We ran MACE-MPA-0 (machine-learned potential) on In substituting for Sn (site 1 of 2) in LaRh4Sn6 [I-42m] (1 in 18) and found that its substitution energy is 0.07 eV. When Sn substituting for Zn in Mg4Au2Zn [R-3m] (1 in 7) is calculated with DFT (r2SCAN) (remark: doubtful), the substitution energy is 0.57 eV.